According to r²SCAN, Ti6ON2 [P4_2/mnm, #136] has a magnetic moment of 0.00 μB/atom.
According to r²SCAN, the (010) Cu2ZnGeTe3S surface [Cm, #8] has a r²SCAN adsorption energy E_ads of molecularly adsorbed CH4 of -0.10 eV.
According to r²SCAN+rVV10, Ni4Be3Al [P4/mmm, #123] has a crystal density of 6.33 g/cc, an atomization energy per atom of 4.85 eV atom⁻¹ and a N(EF) of 0.314 per eV per atom.
According to r²SCAN, the (10-10) Hf3Ru3SnAs2 surface [P-62m, #189] has a specific surface energy of 1.86 J/m2.
According to r²SCAN, Sc3Bi2Te [P6_3/mmc, #194] has a Wulff-shape surface energy Σγ_hkl A_hkl/ΣA_hkl of 0.70 J/m2, an area fraction of the dominant facet family in the Wulff shape of 52 %, a flatness of the minimum-surface-energy crystal shape of 1, an elongation of the Wulff polyhedron of 1.28, an equilibrium morphology sphericity of 0.93 and a formation energy ΔEf for a 5 nm crystallite of -0.863 eV atom⁻¹.
At the r²SCAN level, Na2ReO3 [P63/mcm] shows a rigidity modulus of 36 GPa and a Young's modulus of 90 GPa.
According to r²SCAN+rVV10, the (100) Ba2Bi2O5 surface [P2_1/c, #14] has a χ (semilocal DFT) of 2.76 eV and a depth of the valence band maximum below the vacuum level in semilocal DFT of 4.94 eV.
At the RPBE level, the (101) ScRhAl surface [Pnma, #62] (slab: large) shows a hydrogen adsorption energy calculated with the RPBE functional of -0.416 eV, an E_ads of CO (RPBE) of -1.54 eV and a RPBE adsorption energy difference ΔE_H − ΔE_CO of 1.12 eV.